Simulation summary

Formula	System	Theory	Remark	Result
H-precovered Si0.5Ge0.5(001)-(2×1), reaction site excepted, under −2.0% epitaxial strain to match Si	reaction SiHCl3(g) → SiHCl2* + Cl* (dissociative adsorption) at the two atoms of one dimer (bare Ge and bare Ge), 2.36 nm² slab cell	r2SCAN+rVV10	one random arrangement of the alloy	d(Si–Ge) at the TS (bond formed) 2.82 angstrom; d(Cl–Ge) at the TS (bond formed) 2.50 angstrom; TS bond length of the Si–Cl bond that is cleaved 2.20 angstrom; lower bound on the magnitude of the imaginary frequency at the transition state 64 cm^-1
Al–Nb pair (neutral atoms, isolated)	energies in the center-of-mass system, classical scattering by the repulsive branch of the lowest state identified	scalar-relativistic CCSD(T)	not checked against measurements; less sure, as one determinant describes the pair poorly	MTCS at 100 eV 3.77 Å²; MTCS at 300 eV 2.18 Å²; MTCS at 1000 eV 1.04 Å²; MTCS at 3000 eV 0.494 Å²